{"compound": "Cr₄CoRh", "space_group": "No. 216", "system": "1 + 1 superlattice", "method": "PBEsol+DMFT", "calculated energy band gap [eV]": 0.0}